Computed values

compound; system; functional; remark; ¹⁷O quadrupolar coupling constant C_Q [MHz]
InGaZnO4 (amorphous); "O atom (bonded to 3 In and 1 Ga; 2.71 Å from the defect) at an O vacancy holding one H (charge -1; as H on metal; the missing O was bonded to 3 In and 1 Ga; nearest metals In at 1.6 Å, In at 1.8 Å, In at 2.2 Å, Zn at 3.5 Å and Ga at 3.6 Å)"; HSE06 on r2SCAN geometries; "such values missed their lab check; a learned potential made the glass; metals trap two of the electrons, and in HSE06 such forms are almost never as stable as charge +1"; 5.23